First-principles data

orthorhombic perovskite CaVO3 by r²SCAN+U => net magnetic moment 0.00 μB/atom
Sc2SbSe (space group Pmmn) by r²SCAN => density 5.16 g/cm³, energy above competing phases 33 meV/atom, cohesive energy 4.74 eV/atom, states at Fermi level 0.44 per eV per atom